Calculated properties

Mg2SbAsO6 (space group Cmcm)
functional: mBEEF
electron effective mass m*: 0.88 m0

SnK2BrI3 (space group Immm)
functional: GGA-PBEsol
atomic volume: 44.0 Å3/atom

ScCaSe2 (space group P4/mmm), in the unit cell of CaYSe2
functional: GGA-PBEsol
product of resistivity and electron mean free path in the ab plane: 17.62 10⁻¹⁶ Ω m²
(ρλ)_c: 19.12 10⁻¹⁶ Ω m²

Y2Sb (space group P4/nmm)
functional: SevenNet-l3i5 (machine-learned potential)
frequency of the lowest Γ-point optical mode (negative values denote imaginary frequencies): 55.84 cm^-1